amorphous indium-zinc oxide (1:2 In:Zn), O atom (bonded to 1 In and 3 Zn; 3.84 Å from the defect) at interstitial H (charge -1; as a hydroxyl; nearest metals Zn at 2.4 Å, In at 2.5 Å, Zn at 2.6 Å, In at 2.7 Å and Zn at 2.7 Å) | r2SCAN meta-GGA (remark: such values missed their lab check; a learned potential made the glass; it may ionize in a larger cell; metals trap two of the electrons, and in HSE06 such forms are almost never as stable as charge +1) | ¹⁷O NMR quadrupolar coupling parameter C_Q -1.42 MHz | quadrupolar asymmetry parameter η$_Q$ 0.34
wurtzite aluminium nitride (P6$_3$mc, #186), complex of a Li substitutional on Al and a Ca substitutional on Al, charge 0, spin 1/2, about C1 symmetry, nucleus: Li with 4 N at 1.87 to 2.04 Å, part of the defect, 2.04 Å from the atom with the most spin | r2SCAN on HSE06 geometries | isotropic HFCC of ⁷Li -6.21 MHz | lithium-7 axial hyperfine parameter (A∥ − a$_{iso}$)/2 -2.36 MHz | site spin magnetisation (Voronoi-cell integration) 0.044 electrons
Si,Ce-codoped polar orthorhombic Hf$_{0.5}$Zr$_{0.5}$O$_2$ (Pca2₁) with 3.12% Si and 3.12% Ce on the cation sites, σ = 0, Hf$_{15}$Zr$_{15}$SiCeO$_{64}$ SQS (one configuration), homogeneous P reversal through Pbcm, O anions traversing the metal planes | DFT-LDA (remark: the same calculation in r2SCAN+rVV10 missed its lab check; real films switch at far lower fields) | theoretical intrinsic coercivity from the steepest slope of the polarization-reversal path, forward 23.5 MV/cm | E$_c$ (intrinsic, max. path slope, backward) 19.4 MV/cm
ordered inverse spinel dizinc stannate (P4$_1$22, #91), As substitutional on O, 8d site, nearest neighbors 3 Zn + 1 Sn, mean bond length 2.04 Å | HSE06 hybrid DFT (remark: a charge may not be stable; the host's gap may be too narrow; not checked against measurements) | E(2+/3+) - E$_{VBM}$ 2.00 eV | E$_{CBM}$ - E(2+/3+) 1.31 eV | E(+/2+) - E$_{VBM}$ 2.02 eV | E$_{CBM}$ - E(+/2+) 1.29 eV
orthorhombic (Pca2_1) HfO$_2$(001) ferroelectric capacitor with Au(111) electrodes at zero bias, single-domain slab with 8 cation planes, fcc gold strained to fit it, atomically abrupt interfaces, polarization measured from the cubic fluorite structure | PBEsol with a finer k-mesh on r2SCAN+rVV10 geometries (remark: the same calculation in r2SCAN+rVV10 missed its lab check; an electrode reconstructed; includes any change in the interface's bonding) | electron barrier change ΔΦ$_n$ upon polarization switching (away from the electrode minus toward it) -0.13 eV
orthorhombic TiSi (titanium monosilicide) (Pnma, #62), Ta substitutional on Si | r2SCAN meta-GGA (remark: not checked against measurements) | defect formation energy of dissolved Ta, chemical potentials fixed by bulk Ta and bulk Si 3.53 eV
hexagonal gallium(III) nitride, complex of an O substitutional on N and a Mn substitutional on Ga, charge 0, spin 5/2, about Cs symmetry, nucleus: N with 3 Ga at 1.90 to 1.92 Å and 1 Mn at 2.05 Å, 2.05 Å from the atom with the most spin, mean of 3 alike | DD-PBE0 on HSE06 geometries | isotropic hyperfine parameter A$_{iso}$ of ¹⁴N 0.92 MHz | dipolar hyperfine coupling T of ¹⁴N (A∥ = A$_{iso}$ + 2T) 0.34 MHz | ¹⁴N nuclear quadrupole coupling constant -1.39 MHz | site spin magnetisation (Voronoi-cell integration) 0.069 electrons
amorphous indium-gallium oxide (1:5 In:Ga), O atom (neighbours Ga at 1.85 Å (which has 4 O), Ga at 1.88 Å (3 O), Ga at 1.90 Å (5 O); 2.54 Å from the defect) at an O vacancy holding one H (charge 0; as H on metal; the missing O was bonded to 4 Ga; nearest metals Ga at 1.9 Å, Ga at 2.1 Å, Ga at 2.5 Å, Ga at 2.5 Å and Ga at 2.6 Å) | r2SCAN meta-GGA (remark: a learned potential made the glass; it may ionize in a larger cell; this form is never the stable one in HSE06) | site-projected s spin magnetisation (PAW sphere) 0.009 electrons | on-site p spin magnetisation within the PAW radius 0.035 electrons
adsorbate-free W (110) facet, surface W atom (bonded to H and 10 W; level with the adsorbate-free surface's top heavy atom; one of 2 alike) beside intact adsorbed Sn(NMe2)4, adsorbate coverage of 0.88 per nm² | RPBE ΔSCF on r2SCAN+rVV10 geometries (remark: its lab check passed, but had no case like this; at best metastable, as a reacted form is lower) | W 4f7/2 core-level binding energy (CLBE, Fermi-level reference, aligned to one measured peak) 31.17 eV | ΔBE(W 4f7/2) vs. the substrate peak -0.22 eV
amorphous InGaZnO4 of low density (4.75 g/cm³), metal with a share of the trapped electrons at interstitial H (charge -1; with two electrons trapped on metals) | r2SCAN meta-GGA (remark: such values missed their lab check, which had only other elements; a learned potential made the glass; some sites may ionize in a larger cell; some sites include a lasting rearrangement of the glass; most sites are probably less stable than at charge +1) | average magnitude of C_Q = e²qQ/h for ¹¹⁵In over 33 sites where the species is In 312 MHz | smallest ¹¹⁵In NMR quadrupolar coupling magnitude C_Q among 33 sites where the atom in question is indium 145 MHz | largest absolute ¹¹⁵In quadrupole coupling constant C_Q among 33 sites where the atom is In 485 MHz | SD (1σ) of abs(C_Q) for ¹¹⁵In over 33 In sites 86 MHz | absolute value of C_Q(¹¹⁵In), averaged over the 18 sites with 3-fold oxygen coordination 316 MHz
gaseous V(OH)(OEt)2, name: diethoxo(hydroxo)vanadium | ωB97M-V//ωB97X-D3(BJ) (remark: not checked against measurements) | adiabatic electron affinity EA_ad 0.83 eV
cubic NiSi$_2$ (nickel disilicide) (Fm-3m, #225), Co diffusion by exchange with a vacancy, from substitutional Co on the Si sublattice plus an Si vacancy, the most stable pair having Co on an Ni site | PBEsol on r2SCAN geometries (remark: the same calculation in r2SCAN missed its lab check; an upper bound) | diffusion activation energy at constant vacancy concentration 1.68 eV
amorphous In-Ga-Zn oxide (In:Ga:Zn = 3:2:1), O atom (bonded to 2 In and 1 Ga; 3.97 Å from the defect) at interstitial H (charge +1; as a hydroxyl; nearest metals Ga at 2.2 Å, Ga at 2.4 Å, Zn at 2.5 Å, In at 3.0 Å and In at 3.0 Å) | LAK on r2SCAN geometries (remark: such values missed their lab check; a learned potential made the glass) | ¹⁷O NMR quadrupolar coupling parameter C_Q 4.87 MHz
interstitial H near the HfSiO$_4$/Si(001) interface, 0.2 Å into the amorphous HfSiO4 from interface 1, the upper (001) face of Si against HfSiO4, bonded to 1 Hf + 1 Si at charge +1, bonded to 1 Si at charge -1 | TASK (remark: one site in one model; a metastable level in HSE06; its rebonding leaves an atom further out short of a bond; the same calculation in HSE06 missed its lab check) | trap energy E$_T$ − E$_V$ for the 0/-1 transition, referenced to the Si valence band 0.19 eV
hydroxylated (101) face of α-cristobalite SiO$_2$ with 4.9 OH nm⁻² present as single silanols, band of the C-H stretch of CH2 bonded to C and N (the lower in wavenumber of 2 such; 3 modes per cell) at the reacting site after the step O-H* + Hf(NEt2)4 → O-Hf(NEt2)3* + HNEt2, computational cell 1.6 nm² in area | DFT (PBEsol) (remark: such values missed their lab check in r2SCAN+rVV10; the product may have lower forms) | mean harmonic wavenumber weighted by IR intensity 2857 cm⁻¹
cubic HfC (hafnium monocarbide) (Fm-3m, #225), Ge interstitial | r2SCAN meta-GGA (remark: not checked against measurements; it pushes an atom of C off its site) | dissolution energy of Ge, referenced to bulk Ge 6.89 eV